Calculated properties

HSE06 on r2SCAN geometries run on InP in F-43m, Fe on In's site at the In core of the 90° Shockley partial, Burgers vector 1/6⟨112⟩, line along ⟨110⟩, glide plane (111), core structure: glide set, with the double-period reconstruction, one defect per 16.7 Å of line (remark: not checked against measurements; includes the potential of a charged line, which depends on the cell) finished: (+1/-1) transition level above the bulk valence band maximum for the defect at the dislocation core = 1.24 eV
r2SCAN run on CSi in P63mc, F_i at the Si-terminated core of the 90° Shockley partial of a basal-plane dislocation, 4H polytype, Burgers vector 1/3⟨1-100⟩, line along ⟨11-20⟩, glide plane (0001), core structure: glide set, with the double-period reconstruction, one defect per 12.3 Å of line (remark: not checked against measurements) finished: (+1/-1) transition level above the bulk valence band maximum for the defect at the dislocation core = 1.69 eV, +1/-1 charge-state transition energy in the bulk crystal, away from the dislocation, referenced to the bulk valence band edge = 0.52 eV